Simulation summary

When Al1 Co8 Ta3 [P3m1, trigonal] is calculated with DFT-LDA, the formation energy from the elements is -0.34 eV atom⁻¹.
We ran GGA-PBEsol on ilmenite KSbO₃ (remark: doubtful: it includes the strain energy of another functional's geometry) and found that its formation energy from the elements is -1.72 eV atom⁻¹.